When InBAs$_{2}$ (P-4m2) ((001) plane strained biaxially by +4.5%) is calculated with DFT-LDA, the volume per atom is 21 Å3/atom.